DFT results

C dangling bond (backed by three C, a C on a Si site of the top layer) with added SH near the interface of SiO2 on the polar faces of 4H-SiC (model 4), 1.1 Å inside 4H-SiC from interface 1, SiO2/4H-SiC on the (0001) Si face by HSE06 (remark: one site in one model; its depth differs with its charge; this method missed its lab check) => isotropic S-33 hyperfine coupling of the atom with the most spin (charge state +1) 33.4 MHz